First-principles data

Crystal & Symmetry & Method & Theoretical bandgap [eV] \\
\hline
Hg$_3$STe$_2$ & Cmc2$_1$ & r²SCAN & 0.00 \\